orthorhombic CuInSnS4 (No. 74) / r2SCAN+rVV10 / mass density 4.91 g/cm^3 / energy relative to competing phases -27 meV/atom / cohesive energy 3.84 eV/atom [lab value: CuInSnS4 (cubic, Fd-3m): density 4.86 g/cm³ (direct density measurement)]